With DFT-r2SCAN, we obtain for Nb2S5 (Pbam) (at 7.5 GPa) (remark: doubtful: it includes the strain energy of another functional's geometry) an enthalpy with the I4/mmm phase taken as zero of -599.1 meV atom⁻¹.

Calculations on V2O5 (P2/m) (at a pressure of 5 GPa) with PBE+U yield an enthalpy with the I4/mmm phase taken as zero of -164.2 meV atom⁻¹.